DFT results

Compound & Space group & System & Theory & Remark & Cell volume per atom [Å3/atom] \\
\hline
orthorhombic Au$_{3}$Ge & Pmmn, #59 & - & DFT-r2SCAN & doubtful: it relaxed to a cell whose proportions differ from the given one's by over 8% & 17.9 \\
tetragonal Au$_{4}$NbMg$_{3}$ & P4/mmm, #123 & ε$_{biax}$ = +1% in the (001) plane & DFT-r2SCAN & - & 17.5 \\